Bi2RuFeO6 (R3), +2% biaxial strain in the (0001) plane; DFT (PBEsol); mean atomic volume: 12 Å^3/atom
zinc-blende Si0.5Ge0.5 (F-43m); GFN1-xTB (tight binding); relative energy vs. the P21 polymorph: 14.07 meV atom⁻¹
TaSiC2 (Pm); DFT-LDA; density of electronic states g(E) within roughly 0.4 eV on either side of the Fermi level: 0.280 states/eV per atom
ordered Sn0.5Si0.5O2 (I-4); WC; mean atomic volume: 18 Å^3/atom